{"compound": "a-HfSiO4–largely disordered BeTi interface, with 4.5 interfacial O atoms per nm²", "method": "r²SCAN with HSE06 band edges", "remark": "a learned potential made the glass; doubtful", "p-type Schottky barrier [eV]": 4.987}
{"compound": "RhO2/ZnO(0001)", "method": "r²SCAN with HSE06 band edges", "remark": "this method failed its lab check", "n-type Schottky barrier [eV]": 1.55, "p-type Schottky barrier [eV]": 0.95}
{"compound": "Pm-3n Nb3Au(110) on top of P-4m2 InGaAs2(100) [zincblende (110)]", "method": "r²SCAN+rVV10 with HSE06 band edges", "remark": "this method failed a lab check: a barrier's change between two metals on one substrate", "n-type Schottky barrier [eV]": 0.12, "p-type Schottky barrier [eV]": 0.44}
{"compound": "a-HfO2–crystalline NbAlN2 interface, with 4.5 interfacial O atoms per nm²", "method": "DFT (r2SCAN)", "remark": "a learned potential made the glass; this method failed its lab check", "gate electrode EWF [eV]": 4.348}
{"compound": "C2/m Ni3Sn4(001) on top of Fm-3m RbCl(100)", "method": "r²SCAN+rVV10 with HSE06 band edges", "remark": "this method failed a lab check: a barrier's change between two metals on one substrate", "n-type Schottky barrier [eV]": 2.54, "p-type Schottky barrier [eV]": 3.75}
{"compound": "Pm-3m TlCl(110)/P-3m1 SrMg2As2(0001) heterointerface", "method": "r²SCAN+rVV10 with HSE06 band edges", "band offset VBM(TlCl) − VBM(SrMg2As2) [eV]": -1.98, "band offset CBM(TlCl) − CBM(SrMg2As2) [eV]": -1.58}
{"compound": "Cr3Si on Si(001), with segregated Ba", "method": "r²SCAN with HSE06 band edges", "remark": "this method failed its lab check", "n-type Schottky barrier [eV]": 0.36, "p-type Schottky barrier [eV]": 0.76}
{"compound": "a-HfO2–largely disordered BePt interface, with 7 interfacial O atoms per nm²", "method": "r²SCAN with HSE06 band edges", "remark": "a learned potential made the glass; doubtful", "p-type Schottky barrier [eV]": 2.787}